Computed values

Formula & Symmetry & Case & Theory & Remark & Result & measured \\
\hline
orthorhombic In3 Nd2 Rh4 & #64 & neutral Va$_{In}$ & r²SCAN & 4f moments left out & change in net spin moment caused by a single vacancy 0.00 μ_B & - \\
barite-type barium chromate & - & - & r2SCAN, of the electrons alone, at long wavelengths & - & n$_{max}$ − n$_{min}$ 0.008; refractive index 1.856 & refractive index = 1.96 (hashemite, at 589 nm, orthorhombic) \\